formula & space group & method & result & measured \\
\hline
stishovite (SiO2) & P42/mnm & DFT (LDA) & elastic tensor component C33 742.1 GPa; elastic tensor component C44 251.9 GPa; ν (Hill average) 0.215; longitudinal sound velocity vl (polycrystalline) 11.86 km s⁻¹; polycrystalline shear wave velocity 7.142 km s⁻¹; θD from the mean sound velocity 1190 K & C33 775 GPa (stishovite, Brillouin scattering), C44 252 GPa (stishovite (rutile structure), 298 K), Poisson's ratio 0.217 (stishovite), longitudinal speed of sound 11.78 km/s (stishovite, polycrystal, 298 K, ultrasonic interferometry), transverse speed of sound 7.405 km/s (stishovite, single crystal, 298 K, Hill average from single-crystal constants, Brillouin scattering), Debye temperature 1152 K (stishovite, 298 K) \\
CdZn2Sc2O6 & R3m & DFT-PBE & mass density 4.900 g/cm^3; average nearest-neighbor distance ⟨dNN⟩ 2.037 Å; unit-cell edge length a 3.395 Å; c lattice constant 43.72 Å; first-shell ⟨d⟩ at the Sc site 2.118 Å & - \\